| crystal | symmetry | system | method | remark | result |
|---|---|---|---|---|---|
| stack of α-In2Se3-type In2S3 (fourfold side up), α-In2Se3-type In2S3 (fourfold side up) and α-In2Se3-type In2S3 (fourfold side down) (bottom to top) in AcBbA BaCcB CaAbC stacking | - | stacking order: bottom → top, anions: uppercase | HSE06 on r2SCAN+rVV10 geometries | not checked against measurements; rough, as the gap is nearly or fully closed | valence band maximum relative to the vacuum above (at 0.25 of the way from Γ to M) -5.978 eV; share of the valence band maximum on layer 1 from the bottom 100 %; share of the valence band maximum on layer 2 from the bottom 0.00 %; share of the valence band maximum on layer 3 from the bottom 0.00 %; conduction band minimum relative to the vacuum above (at Γ) -5.870 eV; share of the conduction band minimum on layer 1 from the bottom 2 % |
| wurtzite AlN | P63mc | Zn on Al's site, charge -1, no free-carrier scattering, 1e20 defects/cm³, averaged over directions | HSE06 (partly with r2SCAN force constants) + T-matrix and Boltzmann transport | the same calculation in r2SCAN missed its lab check on dopants that give free carriers; the defect's scattering is probably a little low | lattice thermal conductivity at 300 K (free paths limited by boundaries to 20 nm) 29.1 W/(m K); lattice thermal conductivity at 300 K (free paths limited by boundaries to 100 nm) 60.8 W/(m K); lattice thermal conductivity at 300 K (free paths limited by boundaries to 1000 nm) 102 W/(m K) |
| hydrogenated amorphous silicon carbonitride (SiCN:H) with 39% H (modelled as Si36N22C28H54) | - | reaction Si-H + H2 → Si-H + H2 of one molecule with one Si-H bond, at one 1.46 Å bond picked for a low product, with the attacked Si bonded to 1 H and 3 N, and the leaving H to 1 Si | r2SCAN on r2SCAN+rVV10 geometries | the same calculation in r2SCAN+rVV10 missed its lab check on reaction energies; the glass is a bond-switching model; an exchange, so it measures only a rearrangement of the glass | reaction energy (from the free gas and the empty glass, with the by-product removed to the gas, negative if favourable) -0.39 eV |
| In-substituted Al0.67Sc0.33N in the zinc blende structure, with an In cation site fraction of 2.08% | - | zero external stress, random alloy modelled by one Al31Sc16InN48 SQS | PBEsol | not checked against measurements | lattice constant a 4.544 Å |
| gaseous ZnMe(OiPr) | - | name: isopropoxo(methyl)zinc | binary-encounter-Bethe (BEB) theory on Hartree-Fock orbitals with an ωB97M-V threshold | not checked against measurements | total electron-impact ionization cross section at 70 eV 15.0 Å²; total electron-impact ionization cross section at 100 eV 14.9 Å²; total electron-impact ionization cross section at 200 eV 12.4 Å²; total electron-impact ionization cross section at 500 eV 7.66 Å²; total electron-impact ionization cross section at 1000 eV 4.78 Å² |
| amorphous In-Ga oxide (In:Ga = 1:1) | - | Ga atom (bonded to 4 O; 3.93 Å from the defect) at an O vacancy (charge +2; the missing O was bonded to 2 In and 1 Ga; nearest metals In at 2.2 Å, In at 2.2 Å, Ga at 2.3 Å, Ga at 3.5 Å and Ga at 3.5 Å) | LAK on r2SCAN geometries | such values missed their lab check; a learned potential made the glass; the sign means little, as η is near 1 | quadrupole coupling C_Q of ⁷¹Ga 6.2 MHz |
| sapphire (Al2O3) | - | P(Al) defect, 1E20 defects/cm3 of charge -2, P relaxes away from the ideal site, phonon scattering by carriers not included | HSE06 (partly with r2SCAN force constants) + T-matrix and Boltzmann transport | the same calculation in r2SCAN missed its lab check on dopants that give free carriers; the defect's scattering is probably a little low | mean phonon-defect scattering rate (2 THz) 3.1 ns⁻¹; mean phonon-defect scattering rate (3 THz) 53 ns⁻¹; mean phonon-defect scattering rate (4 THz) 66 ns⁻¹; mean phonon-defect scattering rate (6 THz) 340 ns⁻¹; mean phonon-defect scattering rate (8 THz) 260 ns⁻¹; mean phonon-defect scattering rate (12 THz) 240 ns⁻¹ |
| chlorinated monoclinic HfO2(-111) surface at a Cl coverage of 9.2 nm⁻² | - | reaction Hf* + 4 Cl* + CO(g) → Hf vacancy + HfCl4(CO)(g) at a top Hf atom (originally bonded to 4 O and 3 Cl), 1.31 nm² surface cell | ωB97M-V//r2SCAN+rVV10 | not checked against measurements; includes the strain of a crowded layer; may include a rearrangement of the surface | overall reaction energy per atom removed 1.53 eV |
| the reaction Cu(dmap)2* → Cu(CH3N(CH3)CH2C(CH3)O)(dmap)* + H* on Al-terminated θ-CuAl2(001) precovered with 21.9 Cu per nm² | - | 1.83 nm² cell, dmap: 1-dimethylamino-2-propoxide | harmonic transition-state theory on RPBE//rev-vdW-DF2 | the surface itself rearranges; a bond is so stretched that an adsorbate may be little more than its pieces; the layer has a lower arrangement that the search missed; the barrier may be far too high, as the path may not begin at the reactant's lowest pose; the layer rearranges into a lower form than its reference; the layer is metastable; may be too fast, as any rise to the separated fragments isn't counted | log10 of the forward rate constant in s⁻¹ (200 °C) 2.3; log10 of the forward rate constant in s⁻¹ (300 °C) 4.3; log10 of the forward rate constant in s⁻¹ (400 °C) 5.7 |
| an isolated pair of neutral I and Xe atoms | - | lowest electronic state found, classical scattering by the repulsive part of the potential, by centre-of-mass energy | scalar-relativistic PBE0 | not checked against measurements | momentum-transfer cross section (at 100 eV) 6.61 Å²; momentum-transfer cross section (at 300 eV) 4.03 Å²; momentum-transfer cross section (at 1000 eV) 2.20 Å²; momentum-transfer cross section (at 3000 eV) 1.15 Å² |
| second transition state for H2SO4-assisted hydrolysis of the Si–N bond in the silicon nitride cluster model Si(OH)3-N(SiH3)2 in aqueous solution | - | 3 further explicit waters, etchant at 1 mol/L, its parts already together, associative path; at this point: H transfer | ωB97M-V/SMD//B3LYP-D4 | - | Si-N Wiberg bond order (bond to the leaving group) 0.41; intrinsic atomic orbital charge on the central Si 1.85 e; intrinsic atomic orbital charge on the leaving N -1.10 e |
| Zn-Si co-doped wurtzite GaN with 8.33% Zn and 8.33% Si on the cation sites | - | (0001) film, biaxial strain ε = -2%, one Ga40Zn4Si4N48 quasirandom cell, no domain walls | r²SCAN | not checked against measurements | elastic constant C11 391 GPa; elastic constant C12 162 GPa; elastic constant C13 105 GPa; elastic constant C33 432 GPa; elastic constant C44 92 GPa |
| amorphous InGaZnO4 surface at a coverage of 6.9 OH per nm² | - | N atom (bonded to 2 C and Ta; accepting an H bond from O; one of 2 alike) of intact adsorbed Ta(NMe2)5, adsorbed at a surface density of 0.86 × 10¹⁴ per cm² | r2SCAN ΔSCF on r2SCAN+rVV10 geometries | not checked against measurements; one small patch, and a learned potential made the glass; the surface is metastable, as it has a lower form; at best metastable, as a reacted form is lower | core-level N 1s binding-energy shift (relative to N bonded to 2 C and Ta in gaseous Ta(NMe2)5, 1.45, 1.45 and 2.04 Å from its heavy neighbours) 0.04 eV; initial-state part of the N 1s shift (relative to N bonded to 2 C and Ta in gaseous Ta(NMe2)5, 1.45, 1.45 and 2.04 Å from its heavy neighbours) 0.98 eV; final-state (screening) part of the N 1s shift (relative to N bonded to 2 C and Ta in gaseous Ta(NMe2)5, 1.45, 1.45 and 2.04 Å from its heavy neighbours) -0.94 eV |
| extra H atom at an interstitial site near the amorphous ZrO2/amorphous SiO2 interface | - | within amorphous SiO2, 0.8 Å off interface 1, attached to 1 O in charge state q = +1, to 1 Zr in charge state q = -1 | TASK | one site in one model; a metastable level in HSE06; the H stays a proton, with its electrons on the stack's own atoms; not converged with the cell's size; its depth differs with its charge; the same calculation in HSE06 missed its lab check | transition level above valence band of amorphous ZrO2 (+1/0) 4.49 eV |
| Y-doped tetragonal (P42/nmc) ZrO2 with Y on 12.5% of cation sites and compensating vacancies on 3.12% of O sites | - | zero external stress, random alloy modelled by one Zr28Y4O62 SQS | r2SCAN+rVV10 | this method missed its lab check; a more distorted form of the stress-free polar phase is lower | energy relative to the polar Pca21 phase -53.7 meV per formula unit |
| sublimation Zn2(S2CNEt2)2(Et)2(s) → Zn2(S2CNEt2)2(Et)2(g) | - | molecular crystal, sp. gr. P21/c, Z(primitive) = 2 | r2SCAN+rVV10//rev-vdW-DF2 | the same calculation in rev-vdW-DF2 missed its lab check on differences between like compounds | static sublimation energy (no vibrations) 173.2 kJ/mol; sublimation enthalpy at 298 K 170.4 kJ/mol |